Simulation summary

[HSE06 hybrid DFT] cubic La2O3 [Ia-3], interstitial Ru: distance from the Ru atom to its nearest neighbour, O (charge +5) = 1.96 Å, distance from the Ru atom to its nearest neighbour, O (charge +4) = 1.95 Å, distance from the Ru atom to its nearest neighbour, O (charge +3) = 2.11 Å, distance from the Ru atom to its nearest neighbour, O (charge +2) = 2.20 Å, distance from the Ru atom to its nearest neighbour, O (charge +1) = 2.23 Å, distance from the Ru atom to its nearest neighbour, O (charge 0) = 2.13 Å